With MACE-MPA-0 (machine-learned potential), we obtain for the point defect Mo_Zn in tetragonal Cu2ZnSnS4 (I-42m) (substituted fraction x = 1/5) an energy of substitution of 1.89 eV.
With OFR2, we obtain for Fe substituting for Ca in CaCuO2 (P4/mmm) (1 in 8) an electronic density of states near the Fermi level (within about 0.4 eV) of 0.233 states/eV per atom, a degree of spin polarisation around EF of -10.94 %, a net spin magnetic moment per cell of 4.638 μB and a largest on-site spin moment of 3.854 μB.
Calculations on tetragonal VW(110) surface (P4/nmm) (8.7 Å thick film) with rev-vdW-DF2 (remark: doubtful: it includes the strain energy of another functional's geometry) yield a γ_surf of 3.21 J/m2.
With rev-vdW-DF2, we obtain for AgPdZnSi2 (C2) a computed energy gap of 0.00 eV.